According to r²SCAN, Zr3TiN4 [R-3m] has a formation energy of -1.90 eV per atom. At the HSE06 level, SrLa2Y2O7 [Cmc21] shows a formation energy of -3.44 eV per atom.